Computed values

1. YNiSn (P-62m): DFT-r2SCAN ħω_p (intraband, unscreened) 2.87 eV, lowest bare plasma energy over all polarisations 2.38 eV, first (lowest) plasmon energy 14.38 eV, negative of the ratio of the real to the imaginary part of the permittivity at 633 nm 0.09, solar absorptivity of the opaque material 46 %, daylight transmission at 10 nm thickness 28 %
2. Mg$_{3}$Ag$_{2}$Al (P4/mmm): DFT-r2SCAN ħω_p (intraband, unscreened) 7.11 eV, lowest bare plasma energy over all polarisations 6.96 eV, first (lowest) plasmon energy 10.17 eV, negative of the ratio of the real to the imaginary part of the permittivity at 633 nm 1.6, solar absorptivity of the opaque material 18 %, daylight transmission at 10 nm thickness 19 %
3. MgIn$_{4}$SnSe$_{8}$ (R3m): r2SCAN+rVV10 ħω_p (intraband, unscreened) 2.00 eV, lowest bare plasma energy over all polarisations 1.94 eV, first (lowest) plasmon energy 15.63 eV, interband absorption edge 0.34 eV, solar absorptivity of the opaque material 75 %, daylight transmission at 10 nm thickness 67 %
4. LaNiRhGaSn (P4/nmm): DFT-r2SCAN ħω_p (intraband, unscreened) 3.85 eV, lowest bare plasma energy over all polarisations 3.07 eV, first (lowest) plasmon energy 13.20 eV, negative of the ratio of the real to the imaginary part of the permittivity at 633 nm 0.25, solar absorptivity of the opaque material 43 %, daylight transmission at 10 nm thickness 32 %
5. CrCo$_{3}$Ni$_{4}$ (I4/mmm): DFT-r2SCAN ħω_p (intraband, unscreened) 4.20 eV, lowest bare plasma energy over all polarisations 3.63 eV, first (lowest) plasmon energy 12.03 eV, negative of the ratio of the real to the imaginary part of the permittivity at 633 nm 0.37, solar absorptivity of the opaque material 31 %, daylight transmission at 10 nm thickness 14 %
6. epsilon-AuSn$_{2}$: DFT-r2SCAN ħω_p (intraband, unscreened) 3.46 eV, lowest bare plasma energy over all polarisations 2.89 eV, first (lowest) plasmon energy 12.76 eV, negative of the ratio of the real to the imaginary part of the permittivity at 633 nm 0.36, solar absorptivity of the opaque material 30 %, daylight transmission at 10 nm thickness 12 %
7. Sr2Ni2Cu (R-3m): r2SCAN+rVV10 ħω_p (intraband, unscreened) 3.63 eV, lowest bare plasma energy over all polarisations 2.86 eV, first (lowest) plasmon energy 6.41 eV, negative of the ratio of the real to the imaginary part of the permittivity at 633 nm 0.42, solar absorptivity of the opaque material 42 %, daylight transmission at 10 nm thickness 48 %
8. Ba$_{2}$Pt$_{5}$Si$_{4}$ (C2/m): DFT-r2SCAN ħω_p (intraband, unscreened) 3.21 eV, lowest bare plasma energy over all polarisations 3.13 eV, first (lowest) plasmon energy 12.68 eV, solar absorptivity of the opaque material 52 %, daylight transmission at 10 nm thickness 35 %, bandwidth of hyperbolic dispersion 0.00 eV